Computed values

DFT-r2SCAN predicts that Li3Ta2S4Cl [R-3m, No. 166] has a bulk modulus of 80 GPa.

r2SCAN+rVV10 gives Cs2NaAs7 [P2_1, No. 4] an enthalpy of formation of -0.4 eV per atom.